DFT results

r2SCAN on r2SCAN+rVV10 geometries run on pristine ruthenium (0001) substrate, surface Ru atom (bonded to 9 Ru, and to S of the adsorbate; level with the adsorbate-free surface's top heavy atom; one of 2 alike) beside reacted HexSH (split into C6H13S (on Ru) and H (on Ru)), surface concentration Γ = 0.99 nm⁻² (remark: other products may be lower) finished: net Bader charge of the ruthenium atom in the ground state = 0.04 e, final-state Bader charge of Ru, including the core-hole charge = -0.25 e
r2SCAN on r2SCAN+rVV10 geometries run on pristine RuAl (110) facet, surface Ru atom (bonded to 6 Al and 4 Ru, and to C and O of the adsorbate; 0.1 Å above the adsorbate-free surface's top heavy atom; one of 3 alike) beside intact adsorbed W(CO)6, surface concentration Γ = 1.00 nm⁻² (remark: at best metastable, as a reacted form is lower) finished: net Bader charge of the ruthenium atom in the ground state = -1.41 e, final-state Bader charge of Ru, including the core-hole charge = -1.31 e, range (max − min) of Ru 3d5/2 shifts over like atoms in the initial-state approximation = 0.12 eV
r²SCAN run on Ru_Ti substitutional defect in amorphous Ru50Ti50, average over sites (remark: a learned potential made the glass) finished: Bader effective charge of Ru, positive for electron loss = -0.64 e, Bader volume of Ru = 17.3 Å3, m_Ru = 0.0 μB, separation of the ruthenium atom from its closest neighbor = 2.44 Å